DFT results

According to r2SCAN, Cd₃Sn₂SSe₄ in R3m (on the lattice of Sn2Ge3SSe4) (remark: doubtful: it relaxed to a cell whose proportions differ from the given one's by over 8%; without LO-TO splitting) has a maximum zone-center phonon frequency (no LO-TO splitting) of 208 cm⁻¹. According to PBEsol, LaIrGe3 in I4mm (remark: without LO-TO splitting) has a maximum zone-center phonon frequency (no LO-TO splitting) of 260 cm⁻¹. At the PBEsol level, NiSrF₆ in R3̄m (at 4 GPa) (remark: without LO-TO splitting) shows a maximum zone-center phonon frequency (no LO-TO splitting) of 639 cm⁻¹. According to HSE06, MgHf3N4 in Pm-3m (+3.6% shear strain between [001] and [110]) (remark: without LO-TO splitting) has a maximum zone-center phonon frequency (no LO-TO splitting) of 565 cm⁻¹.